First-principles data

tetragonal (P42/nmc) Hf0.5Zr0.5O2 with Er on 6.25% of the cation sites and compensating vacancies on 1.56% of the O sites, clamped to the polar phase's (001) plane at 0% biaxial strain, in its own lowest orientation, one quasi-random Hf15Zr15Er2O63 cell; r2SCAN+rVV10 (remark: the tetragonal cell is distorted, and is tetragonal only on average); Er effective coordination number 7.5